Computed values

At the r²SCAN+rVV10 level, WOCl$_{4}$ on clean Si(100)-p(2×2) with buckled dimers (coverage 0.85 per nm², reacted: split into WOCl2 (on Si) and 2 × Cl (on Si), 2 W-Cl bonds opened) (remark: this method missed its lab check; other products may be lower) shows a reactive adsorption energy from the gas (negative if exothermic) of -4.31 eV.